Crystal; Symmetry; Case; Theory; Remark; Result
ZrSiO4; I41/amd; F on O's site next to N on O's site, charge +1, spin 1/2, about Cs symmetry, nucleus: Zr with 6 O at 2.05 to 2.25 Å, 1 N at 2.30 Å and 1 F at 2.34 Å, 2.3 Å from the atom with the most spin; r²SCAN on HSE06 geometries; "the isotropic part is numerically unsure by about 3 MHz; the isotropic part lacks core polarization; in a test radical the isotropic part was over 25% off the all-electron value"; a_iso(⁹¹Zr) 8.96 MHz
reaction Mo((CH3)3CN)2(N(CH3)2)2* → Mo((CH3)3CN)(N(CH3)2)2* + (CH3)3CN* on Mo(110) precovered with 2.3 (CH3)3CN per nm²; -; simulation cell of 1.75 nm² in the surface plane; harmonic transition-state theory on optB88-vdW//rev-vdW-DF2; "the same calculation in rev-vdW-DF2 missed its lab check on clean surfaces' barriers; may be too fast, as any rise to the separated fragments isn't counted"; "200 °C forward rate constant, log10(k/s⁻¹) 1.7; 300 °C forward rate constant, log10(k/s⁻¹) 3.6; 400 °C forward rate constant, log10(k/s⁻¹) 5.0"
amorphous ternary oxide containing gallium and zinc in a mole ratio of 1 to 5; -; "Ga atom (bonded to 4 O; 3.16 Å from the defect) at an O vacancy (charge 0; the missing O was bonded to 1 Ga and 3 Zn; nearest metals Zn at 1.6 Å, Ga at 1.6 Å, Zn at 2.4 Å, Zn at 2.4 Å and Ga at 3.2 Å)"; r2SCAN meta-GGA; "not checked against measurements; a learned potential made the glass; with the core hole its sign may differ"; "initial-state gallium 1s core-electron binding energy minus its mean value in the film without defects -0.05 eV; initial-state chemical shift of the Ga 1s XPS binding energy from the same atom's defect-free value 0.02 eV"
(101̄0) surface of AlN with one NH₂ group bonded to each outermost aluminum and one hydrogen atom to each outermost nitrogen; -; band of the Hf-N stretch of NH bonded to Al and Hf (one mode per cell) at the reacting site after the step N-H* + N-Hf(NH2)3* → (N)2Hf(NH2)2* + NH3 (earlier: HfCl4 binds at N-H and loses Cl as HCl, then NH3 replaces the grafted group's Cl with NH2, releasing HCl (three times)), lateral cell size 0.9 nm²; rev-vdW-DF2; the product may have lower forms; ⟨d⟩ of the stretching bonds 2.057 Å
a free-standing (110) film of 4 cation layers cut from rutile (P42/mnm) GeO2; -; 2×1 cell, with 4 HF taken up on each face per 36 Å² cell; PBEsol on r²SCAN+rVV10 geometries; not checked against measurements; "surface energy (mean of both faces, relative to the crystal and free HF at 0 K) -0.85 J m⁻²; excess energy over bulk rutile (space group P42/mnm) and isolated HF at 0 K -237.7 meV per cation; average adsorption energy E_ads per HF molecule, referenced to the clean slab (negative if favourable) -1.034 eV"
β-Si₃N₄(0001) with NH₂ at 6.0 × 10¹⁴ cm⁻² and NH at 6.0 × 10¹⁴ cm⁻²; -; reaction N-H* + InEt3 → N-InEt2* + C2H6 (first ligand exchange), periodic cell with a 1.50 nm² cross section; transition-state theory on HSE06-D3(BJ)//r²SCAN+rVV10; r2SCAN+rVV10 missed its lab check on barriers; "log10 surface reaction rate constant (s⁻¹, from the adsorbed state, 100 °C) -3.7; log10 surface reaction rate constant (s⁻¹, from the adsorbed state, 200 °C) -0.2; log10 surface reaction rate constant (s⁻¹, from the adsorbed state, 300 °C) 2.1; log10 surface reaction rate constant (s⁻¹, from the adsorbed state, 400 °C) 3.7"
a-In₂O₃; -; one H2 molecule; r²SCAN+rVV10; "not checked against measurements; a learned potential made the glass; for the intact gas, which may also react with the glass"; "E(host + gas) − E(host) − E(free gas) at the most stable site (median of 5 cells) 0.36 eV; solution energy E_sol including ZPE at the lowest-energy site (vs. the free gas, negative = bound, median of 5 cells) 0.52 eV"
Ge3≡Ge• dangling bond near the SiO₂/Ge(001) interface; -; 0.7 Å into the Ge from interface 1, total charge 0, reaction: Ge• + HCl → Ge-Cl + H; LC-ωPBE; "one path at one site in one model; an end point may not be fully relaxed; not checked against measurements"; reaction energy for infinitely separated reactants and products 1.33 eV
an N dangling bond (backed by two Si and one Al) with added H near the interface of Si3N4 on the polar faces of Al0.25Ga0.75N; -; 1.1 Å into the amorphous Si3N4 from interface 1, the metal face, (0001), of Al0.25Ga0.75N against Si3N4; r2SCAN meta-GGA; "one site in one model; this method missed its lab check"; "nitrogen-hydrogen bond length, charge state 0 1.034 Å; harmonic N-H stretch frequency at charge 0 3246 1/cm; anharmonic nitrogen-hydrogen stretching wavenumber, charge 0 3075 1/cm; harmonic vibrational frequency of the N-D stretch, charge 0 2372 1/cm; anharmonically corrected N-D stretch wavenumber for charge state 0 2280 1/cm"
silanol-terminated SiO₂ (α-cristobalite, (101) face) with 4.9 single ≡Si–OH sites per nm²; -; "C atom (bonded to 3 H and Ga; one of 2 alike) of intact adsorbed GaMe2(OiPr), surface concentration Γ = 0.61 nm⁻²"; r²SCAN on r²SCAN+rVV10 geometries; -; "ground-state q_Bader(C) -0.33 e; q_Bader(C) with the core hole (hole charge included) -1.23 e; screening electrons gained by the adsorbate with the core hole (Bader count, which overstates charge transfer) 0.07; range (max − min) of C 1s shifts over like atoms in the initial-state approximation 0.17 eV"
Ge dangling bond (backed by two Ge and one Si) with B in place of the Ge near the interface of SiO2 on relaxed Si0.25Ge0.75(001); -; z = 0.5 Å into Si₀.₂₅Ge₀.₇₅, with z = 0 at interface 2; HSE06 hybrid DFT; "one site in one model; this method missed its lab check"; defect transition level (0/-1) above EV of Si₀.₂₅Ge₀.₇₅ 0.49 eV
[MoO(SO₄)(OH)(H₂O)₃] in water; -; "distorted octahedral, doublet, ligand bound by 1 sulfuryl O; ligand, in any protonation state: sulfate"; ωB97M-V/SMD//B3LYP-D4 with no outer waters; -; "IAO partial charge of Mo 1.81 e; intrinsic atomic orbital (IAO) charge of the SO₄ ligand -1.41 e; mean IAO fragment charge per aquo ligand 0.17 e; IAO atomic charge of the oxido ligand -0.49 e; IAO charge on the hydroxide ligand -0.41 e; charge of the most positive hydrogen atom in the intrinsic atomic orbital basis 0.457 e"
scission of surface-bound Hf(HI)(NH)I₃ into surface-bound Hf(NH)I₃ and HI on the Hf/N termination of HfN(100); -; -; harmonic transition-state theory on optB88-vdW//rev-vdW-DF2; "the same calculation in rev-vdW-DF2 missed its lab check on barriers; freeing the products takes more than this barrier; a reactant or product has no intact minimum"; "200 °C forward rate constant, log10(k/s⁻¹) 10.4; 300 °C forward rate constant, log10(k/s⁻¹) 10.8; 400 °C forward rate constant, log10(k/s⁻¹) 11.0"
rhombohedral LaAlO₃; R3̄c, rhombohedral; point defect Sbᵢ, at the energy minimum of the migration path; DFT (PBEsol); "rough, as the host's stress is far from linear; a rival form or path lies close; not checked against measurements"; "charge-state +3 relaxation volume, Fermi level pinned to the valence band edge 33.2 Å³; relaxation volume in charge state +3 with the Fermi level at the conduction band minimum 29.7 Å³"
the aqueous cleavage of the Si-O bond of Si(OH)F2-OSiH3 (a cluster model of SiO2) by acetic acid; -; 3 further explicit waters, etchant at 1 mol/L, associative path; ωB97M-V/C-PCM//B3LYP-D4; this method missed its lab check; "Gibbs energy of the addition intermediate at 25 °C measured from the isolated reactants 41.6 kJ/mol; relative Gibbs energy of the post-reaction complex (25 °C, separated reactants as zero) 50.4 kJ/mol"
Cu; Fm-3m; solute Co on the (111) surface, unreconstructed, with the A step (close-packed, with a square microfacet), on the vicinal (557) surface with terraces 12.4 Å wide, one Co per 7.6 Å of step, with Co in place of a step-edge Cu atom; DFT (PBEsol); -; Co site moment, m(Co) 1.6 Bohr magnetons
ferroelectric orthorhombic HfO₂; -; (Y_{Hf}–Hᵢ) defect complex, charge -2, C1 symmetry, local vibrational mode: the 3rd highest of 3; RPBE at r²SCAN's lattice; -; ω_harm (96-site cell, 1 k-point) 1090 1/cm
N_O defect near the interface between amorphous HfO₂ and the amorphous InGa₃Zn₂O₈ beneath it; -; at a depth of 0.6 Å in amorphous InGa₃Zn₂O₈ from interface 1, with 1 Ga, 1 Hf and 1 Zn nearest neighbors; HSE06 hybrid DFT; "one site in one model; a metastable level; the glass itself may hold the carrier; includes a wider rearrangement of the stack; not converged with the cell's size; an unsure charge correction; this method missed its lab check; includes rebonding"; "charge transition level above the a-InGa₃Zn₂O₈ VBM for +5 → +4, at the fixed geometry of the initial charge state 3.73 eV; reorganization energy in the final charge state, q = +5 → +4 1.06 eV; total mass-weighted displacement, +5/+4 24.0 amu^½ Å"
C₂H₅ on the (111) face of rhodium precovered by N,N′-dimethylacetamidinate at 2.5 per nm²; -; 1.57 nm² cell, Me-amd: N,N'-dimethylacetamidinate; r²SCAN+rVV10//rev-vdW-DF2; "the same calculation in rev-vdW-DF2 missed its lab check on clean surfaces; the slab's lower magnetic state isn't used; the clean surface's cell may differ in width"; coverage-induced change in adsorption energy from the clean surface (positive if weaker) 0.04 eV
gaseous V(C11H21Si2)2 (C11H21Si2 has SMILES C[Si](C)(C)c1cc[c-]([Si](C)(C)C)c1); -; from the C2/c structure with 2 formula units per primitive unit cell; r²SCAN on an unrelaxed geometry taken from a crystal; -; ΔE(S = 3/2 → S = 1/2) 63 kJ/mol
orthorhombic (Pca2_1) ZrO₂(001) ferroelectric capacitor with Ti-terminated TiN(111) electrodes at zero bias; -; 8 cation planes thick, rock-salt TiN strained to fit the film, abrupt single-domain model, polarization counted from cubic fluorite, with 1 O added for each outermost cation at its top interface; PBEsol on r²SCAN+rVV10 geometries; not checked against measurements; "change in mean electron barrier of both interfaces on polarization reversal (Pup − P_down) 0.09 eV; net energy change on reversing the polarization from down to up -0.30 J m⁻²"
gaseous c-C4H2F4; -; name: 3,3,4,4-tetrafluorocyclobutene; binary-encounter-Bethe (BEB) theory on G0W0 levels//ωB97X-D3(BJ); not checked against measurements; incident electron energy at maximum ionization cross section 104 eV
O penetration into Ru(101̄0); -; most weakly bound O adatom at a coverage of 4.3 atoms/nm² (3 per cell), the rest remaining adsorbed, from its most stable surface site to its most stable subsurface site within 2.15 Å of the surface; BEEF-vdW + harmonic transition-state theory on rescaled rev-vdW-DF2 geometries and vibrations; "not checked against measurements; rough, as the saddle is mainly a motion of other atoms; the saddle leads to a state with another adatom moved"; "decadic logarithm of the 200 °C rate coefficient in s⁻¹ -21.2; decadic logarithm of the 300 °C rate coefficient in s⁻¹ -15.1; decadic logarithm of the 400 °C rate coefficient in s⁻¹ -10.9"
perovskite BaZrO3 with 2 Y for Ba and 1 Ba vacancy in 8 formula units; -; lowest arrangement found, stress-free, space group Pmm2, pseudocubic axes a ≤ b ≤ c, single domain at 0 K and fixed strain; r²SCAN+rVV10 with PBEsol's Born charges and ε∞; "this method missed its lab check; the cell is polar, so this may be a frozen ferroelectric's response"; "mean zero-frequency dielectric permittivity ε(0) 30.6; static dielectric constant along a 28.9; b-axis static dielectric constant 30.0; static εr along c 32.8"